DFT results

Ba2Cu2HfS5 (C2/m), neutral Cu vacancy, 30-atom cell, from the pure elements
functional: DFT (r2SCAN)
formation energy E_f: 0.93 eV

iron digermanide (FeGe₂) (#136), neutral vacant Ge site, 24-atom cell, Ge-rich growth conditions
functional: DFT (PBEsol)
formation energy E_f: 2.99 eV

CaPd₂GeSi (#129), neutral Ge-on-Pd antisite (4-fold site), 40-atom host supercell, chemical potentials taken from the elemental phases
functional: hybrid DFT (HSE06)
remark: doubtful: it includes the strain energy of another functional's geometry
formation energy E_f: 1.10 eV

barium ruthenium oxide Ba₂Ru₃O₁₀ (#2), neutral vacant O site (site 2 of 4), 30-atom host supercell, chemical potentials taken from the elemental phases
functional: SevenNet-l3i5 (machine-learned potential)
formation energy E_f: 0.89 eV

silver tin antimonide AgSn₄Sb₅ (#139), neutral vacant Sb site (next to 4 Ag and 2 Sn), 50-atom host supercell, chemical potentials taken from the elemental phases
functional: vdW-DF
remark: doubtful: it includes the strain energy of another functional's geometry
formation energy E_f: 0.02 eV

Mg₂Cu₅Ga₄ intermetallic (#69), neutral vacant Cu site (site 3 of 3), 33-atom host supercell, chemical potentials taken from the elemental phases
functional: DFT (LDA)
remark: doubtful: it includes the strain energy of another functional's geometry
formation energy E_f: 0.81 eV

hafnium tin sulfide HfSnS₄ (#12), neutral Hf interstitial, 36-atom host supercell, chemical potentials taken from the elemental phases
functional: r2SCAN+D3(BJ)
formation energy E_f: -3.31 eV

CaY₂Pd intermetallic (#123), neutral vacant Ca site, 32-atom host supercell, chemical potentials taken from the elemental phases
functional: optB88-vdW
remark: doubtful: it includes the strain energy of another functional's geometry
formation energy E_f: 1.11 eV